formula; space group; system; method; result
orthorhombic Ti3CuAl8; Imm2, No. 44; neutral Ti monovacancy (site 2 of 3), supercell of 24 atoms; DFT-LDA; density of electronic states g(E) within roughly 0.4 eV on either side of the Fermi level 0.504 states/eV per atom
hexagonal LaZnIn; P63mc, No. 186; Sn replacing In, 1 in every 8 substituted; optB88-vdW; density of electronic states g(E) within roughly 0.4 eV on either side of the Fermi level 0.446 states/eV per atom
cubic LaYOs4; F-43m, No. 216; neutral La monovacancy, supercell of 48 atoms; HSE; density of electronic states g(E) within roughly 0.4 eV on either side of the Fermi level 0.811 states/eV per atom
BaAg2Al2; I4/mmm; neutral Ag vacancy, 25-atom cell; MS-B86bl; density of electronic states g(E) within roughly 0.4 eV on either side of the Fermi level 0.539 states/eV per atom
Pd3ZnIn2; P4/mmm; Ni substituting for Pd (next to 4 In, 6 Pd and 4 Zn), 1 in 12; GGA-PBEsol; density of electronic states g(E) within roughly 0.4 eV on either side of the Fermi level 0.390 states/eV per atom
Mn16SiGe; C2/m; -; optB88-vdW; density of electronic states g(E) within roughly 0.4 eV on either side of the Fermi level 1.271 states/eV per atom
trigonal Zr10Ga6N; P-31m, No. 162; neutral Zr monovacancy (site 3 of 3), supercell of 34 atoms; r²SCAN+D3(BJ); density of electronic states g(E) within roughly 0.4 eV on either side of the Fermi level 0.743 states/eV per atom
Mg2Pt9Sb; P4/mmm; Li substituting for Mg, 1 in 8; r²SCAN; density of electronic states g(E) within roughly 0.4 eV on either side of the Fermi level 0.595 states/eV per atom
tetragonal Ba2S; P4/nmm, No. 129; neutral native Ba interstitial, supercell of 24 atoms; SCAN+rVV10; density of electronic states g(E) within roughly 0.4 eV on either side of the Fermi level 0.723 states/eV per atom
orthorhombic Hf5ZrSn2Ge; Amm2, No. 38; -; GGA-PBEsol; density of electronic states g(E) within roughly 0.4 eV on either side of the Fermi level 0.495 states/eV per atom
monoclinic Al4NAs3; C2, No. 5; neutral antisite N on the As sublattice (site 1 of 2), supercell of 48 atoms; GGA-PBEsol; density of electronic states g(E) within roughly 0.4 eV on either side of the Fermi level 0.158 states/eV per atom
hexagonal Hf3Cu2Zn3; P-62m, No. 189; Cd replacing Cu, 1 in every 6 substituted; r²SCAN; density of electronic states g(E) within roughly 0.4 eV on either side of the Fermi level 0.662 states/eV per atom
tetragonal Sc2HfIr9; P4/mmm, No. 123; neutral antisite Ir on the Sc sublattice, supercell of 24 atoms; r²SCAN; density of electronic states g(E) within roughly 0.4 eV on either side of the Fermi level 0.715 states/eV per atom
orthorhombic WTiMo2S8; Pmm2, No. 25; -; r²SCAN+D3(BJ)-ATM; density of electronic states g(E) within roughly 0.4 eV on either side of the Fermi level 0.274 states/eV per atom
tetragonal Lu3ScNb4Si4; I4mm, No. 107; -; r²SCAN; "density of electronic states g(E) within roughly 0.4 eV on either side of the Fermi level 0.707 states/eV per atom; enthalpy of mixing ΔH_mix from the P4/nmm end members ScNbSi and LuNbSi 2.755 meV atom⁻¹"
tetragonal Sr2Pt4CuAl3; P-4m2, No. 115; neutral antisite Al on the Pt sublattice (site 2 of 3), supercell of 30 atoms; DFT-LDA; density of electronic states g(E) within roughly 0.4 eV on either side of the Fermi level 0.430 states/eV per atom
monoclinic Pt4CuAl3; C2/m, No. 12; -; BEEF-vdW; density of electronic states g(E) within roughly 0.4 eV on either side of the Fermi level 0.271 states/eV per atom
cubic LaYPdCu; F-43m, No. 216; Li replacing Cu, 1 in every 8 substituted; optPBE-vdW; density of electronic states g(E) within roughly 0.4 eV on either side of the Fermi level 0.808 states/eV per atom
monoclinic La6AuGa; C2/m, No. 12; In replacing Ga, 1 in every 4 substituted; GGA-PBEsol; density of electronic states g(E) within roughly 0.4 eV on either side of the Fermi level 1.220 states/eV per atom
Ti2CN; P3m1; Mn substituting for Ti (site 6 of 6), 1 in 24; HSE; "density of electronic states g(E) within roughly 0.4 eV on either side of the Fermi level 0.194 states/eV per atom; spin polarization near the Fermi level -1.31 %; net magnetic moment of the simulation cell (spin only) 4.805 μB; maximum atom-resolved spin moment 4.165 μB"
trigonal Ag5Cu; P-3m1, No. 164; Li replacing Cu, 1 in every 4 substituted; GGA-PBEsol; density of electronic states g(E) within roughly 0.4 eV on either side of the Fermi level 0.250 states/eV per atom
monoclinic Ca3Hf2TaN6; C2/m, No. 12; -; r²SCAN; density of electronic states g(E) within roughly 0.4 eV on either side of the Fermi level 0.155 states/eV per atom
A15 Nb3Bi; -; Sn replacing Bi, 1 in every 8 substituted; r²SCAN; density of electronic states g(E) within roughly 0.4 eV on either side of the Fermi level 0.728 states/eV per atom
monoclinic Ta3WN4; C2, No. 5; -; r²SCAN+SOC; "density of electronic states g(E) within roughly 0.4 eV on either side of the Fermi level 0.315 states/eV per atom; enthalpy of mixing ΔH_mix from the I41md end members WN and TaN 2.828 meV atom⁻¹"